DFT results

According to r2SCAN+rVV10, ReWTe2 in Cm has a formation enthalpy of -0.1 eV per atom.
According to r2SCAN meta-GGA, CuZrGe in Pnma has a root-mean-square Fermi speed ⟨v_F²⟩^(1/2) of 3.91 10⁵ m/s.
At the DFT (PBEsol) level, Ba8Pt3As in P-3m1 shows a mass density of 5.41 g/cm^3 and a DOS at EF of 0.73 per eV per atom.
According to r2SCAN meta-GGA, UWB2 in Pnma has a current spin polarization P (majority minus minority) of 0.0 %, a lowest plasma frequency ωp along any direction of 1.40 eV, a maximum directional plasma frequency ωp,max of 1.87 eV, a ρλ product of 27.9 10⁻¹⁶ Ω m², a ρλ along the best axis of 21.7 10⁻¹⁶ Ω m² and a ρλ along the worst axis of 38.2 10⁻¹⁶ Ω m².